monoclinic V2KSbO8 (C2/m, #12) by r2SCAN meta-GGA => energy offset between the first and second valence bands 0.27 eV